1. Si3Ge(112) (P-4m2) [diamond structure (110)]/ZnSe(110) (F-43m) interface: r2SCAN+rVV10 with dielectric-dependent hybrid r2SCAN band edges (remark: not checked against measurements) VBO (Si3Ge relative to ZnSe) 1.32 eV, CBO (Si3Ge relative to ZnSe) -0.62 eV
2. ZnPS3 on SnSb2Te4: r2SCAN+rVV10 interface binding energy 13.61 meV Å⁻², d_int 3.644 Å, interface dipole barrier -0.023 eV
3. Y on AlAs(110): DFT (r2SCAN) areal energy density of the interface -2.20 J/m^2
4. (101)-oriented TiSi contact on (001)-oriented silicon, with nitrogen substituted for silicon at the interface, 0.84×10¹⁴ per cm²: DFT (r2SCAN) (remark: another sort of site lies lower; an idealized interface; this method failed its lab check) solute segregation energy ΔE_seg referenced to a bulk-like site in Si -1.39 eV, E(solute at interface) − E(solute in bulk TiSi) -0.31 eV, n-SBH shift relative to the undoped interface 0.03 eV
5. Mg3Nb6O11(0001) (P-3m1) on top of AlN(10-10) (P6_3mc): r2SCAN+rVV10 work per unit area to separate the interface into two free surfaces 2.53 J/m^2, smallest cross-interface atomic separation 1.86 Å, potential step due to the interface dipole -1.65 eV
6. Sb replacing As at the interface between AlAs and the GaAs(001) substrate, 1.56×10¹⁴ per cm²: hybrid DFT (HSE06) energy at the As site in bulk GaAs relative to the main interface site 0.00 eV, solute energy measured from the principal interface site (substitutional for As, third GaAs atomic plane) 0.00 eV, energy at the As site in bulk AlAs relative to the main interface site 0.27 eV
7. P63/mmc MnAs(10-10) on P-43m Cu3TaS4(110): r2SCAN+rVV10 smallest cross-interface atomic separation 2.53 Å, potential step due to the interface dipole 0.39 eV
8. Pnma Ni2Si(001) on Cmc21 BaZnF4(010): r2SCAN+rVV10 smallest cross-interface atomic separation 1.92 Å, potential step due to the interface dipole 1.36 eV
9. NbN(10-10) (P-6m2) contact on AlP(110) (F-43m): r2SCAN+rVV10 with HSE06 band edges (remark: this method failed a lab check: a barrier's change between two metals on one substrate) electron barrier height 0.28 eV, hole barrier height 1.98 eV
10. P21/m MoTe2(001) on R-3m YOF(01-12): r2SCAN+rVV10 with HSE06 band edges (remark: this method failed a lab check: a barrier's change between two metals on one substrate) electron barrier height 3.65 eV, hole barrier height 3.01 eV
11. crystalline TaVN2 on amorphous HfO2: DFT (r2SCAN) (remark: a learned potential made the glass; this method failed its lab check) Φ_m,eff 3.775 eV
12. La2SiO5(100) (P2_1/c) on top of Ni(110) (Fm-3m): r2SCAN+rVV10 (remark: an idealized interface; this method failed its lab check) clamped-ion interfacial 1/C -0.4 m²/F, excess equivalent oxide thickness Δt_eq at fixed ionic positions -0.1 Å
13. MoSe2(0001) (P6_3/mmc)/Ca4Sb2O(001) (I4/mmm) interface: r2SCAN+rVV10 with HSE06 band edges VBO (MoSe2 relative to Ca4Sb2O) -0.94 eV, CBO (MoSe2 relative to Ca4Sb2O) -0.90 eV
14. Ni3P(110) (I-4) on top of Cu2ZnGeS4(110) (I-42m): r2SCAN+rVV10 smallest cross-interface atomic separation 2.16 Å, potential step due to the interface dipole 0.01 eV
15. P63/mmc Re(10-10) on P-421m BaTe3(100): r2SCAN+rVV10 smallest cross-interface atomic separation 2.65 Å, potential step due to the interface dipole -0.50 eV
16. Ca4P2O(110) (I4/mmm) on top of SrZn2As2(10-11) (P-3m1): r2SCAN+rVV10 work per unit area to separate the interface into two free surfaces 1.04 J/m^2, smallest cross-interface atomic separation 2.33 Å, potential step due to the interface dipole -1.72 eV
17. Zr3Ta/a-ZrO2 gate stack: r2SCAN with HSE06 band edges (remark: a learned potential made the glass; doubtful) hole barrier height 4.196 eV
18. 4H-SiC(000-1)–PtSn2 interface: DFT (r2SCAN) areal energy density of the interface 1.51 J/m^2
19. largely disordered Ca3Ir on amorphous ZrO2 with 7 O/nm² between them: DFT (r2SCAN) (remark: a learned potential made the glass) vacuum work function of the separated metal slab 3.007 eV
20. DyCl3(001) (Cmcm)/SrIn2P2(0001) (P6_3/mmc) interface: r2SCAN+rVV10 with HSE06 band edges (remark: 4f levels left out) VBO (DyCl3 relative to SrIn2P2) -3.57 eV, CBO (DyCl3 relative to SrIn2P2) 0.21 eV
21. Cu(111) deposited on fluorite-type ThO2(110): r2SCAN+rVV10 (remark: this method failed a lab check: a work of adhesion's change between two substrates) reversible work per unit area to separate the interface into two free surfaces 0.95 J/m^2, work of adhesion (limited to the metal's work of cohesion) 0.95 J/m^2, contact angle 119 °
22. Sb2AsS2(20-1) (C2/m) on top of Sr2Ta2O7(010) (Cmcm): r2SCAN+rVV10 work per unit area to separate the interface into two free surfaces 0.51 J/m^2, smallest cross-interface atomic separation 2.99 Å, potential step due to the interface dipole -0.49 eV
23. Cr(110) (Im-3m) on top of CdSiAs2(101) (I-42d): r2SCAN+rVV10 (remark: this method failed a lab check: work of separation) work per unit area to separate the interface into two free surfaces 1.97 J/m^2
24. Cu/a-HfSiO4 gate stack: DFT (r2SCAN) (remark: a learned potential made the glass; this method failed a lab check: effective work function on HfO₂) Φ_m,eff 4.495 eV
25. Y0.5Bi0.5ScO3/Sr0.5Ca0.5Zr0.5Ti0.5O3 on Sr0.5Ca0.5Zr0.5Ti0.5O3(001): a dielectric-dependent hybrid + spin-orbit coupling (remark: this method failed a lab check: barrier for electrons) CBO (Sr0.5Ca0.5Zr0.5Ti0.5O3 relative to Y0.5Bi0.5ScO3) -0.694 eV
26. Si(001)–MoSi2 interface, with interfacial Hf: DFT (r2SCAN) areal energy density of the interface 1.46 J/m^2
27. Ti5Si3(10-10) (P6_3/mcm) on top of AlSb(110) (F-43m): r2SCAN+rVV10 (remark: this method failed a lab check: work of separation) work per unit area to separate the interface into two free surfaces 2.20 J/m^2
28. BaCO3(101) (Pnma)/Bi4Ge3O12(100) (I-43d) interface: r2SCAN+rVV10 with HSE06 band edges VBO (BaCO3 relative to Bi4Ge3O12) 0.35 eV
29. In3Ru/a-ZrO2 gate stack: DFT (r2SCAN) (remark: a learned potential made the glass; this method failed a lab check: effective work function on HfO₂) Φ_m,eff 3.964 eV
30. GaN–AlxGa1−xN (x = 0.8125) heterointerface, coherently strained to (0001)-oriented GaN: HSE06 + spin-orbit coupling (remark: this method failed a lab check: barrier for holes) VBO (GaN relative to Al0.8125Ga0.1875N) 0.426 eV
31. crystalline Re/a-Al2O3 gate stack, with 7 O/nm² at the interface: DFT (r2SCAN) (remark: a learned potential made the glass; this method failed its lab check) Φ_m,eff 5.480 eV
32. GaN(000-1)–Sc3RuC4 interface: DFT (r2SCAN) areal energy density of the interface 0.22 J/m^2